Computed values

Within transition-state theory on r2SCAN+rVV10 (no better than guessing on published processes), the initial uptake of (1-ethyl-1,4-cyclohexadiene)(ethylbenzene)ruthenium after the inhibitor acetylacetone (enol) (100 Pa; a full layer wherever it stays) on bare Ru(0001) vs. methylated a-SiO2 as a SiOCH model (2.8 nm⁻² Si-CH3, 1.4 nm⁻² OH) (precursor partial pressure 10 Pa) (remark: this method missed its lab check on sticking probabilities; first steps on ideal surfaces, not a film's selectivity; one patch of a glass that a learned potential made; the limits are for a further step that takes 1 s or no time; the slab may have a lower form; this approach missed its lab check on selectivity; uptake on Ru(0001) is rough; uptake on SiOCH may be too low) is found to have a lower limit of log10 r_uptake(Ru(0001)) − log10 r_uptake(SiOCH) at 150 °C of -11.9, a lower limit of log10 r_uptake(Ru(0001)) − log10 r_uptake(SiOCH) at 250 °C of -9.2, a lower limit of log10 r_uptake(Ru(0001)) − log10 r_uptake(SiOCH) at 350 °C of -7.3, a log10(uptake rate on Ru(0001) / uptake rate on SiOCH) at 150 °C, upper limit of -9.8, a log10(uptake rate on Ru(0001) / uptake rate on SiOCH) at 250 °C, upper limit of -5.0 and a log10(uptake rate on Ru(0001) / uptake rate on SiOCH) at 350 °C, upper limit of -2.5.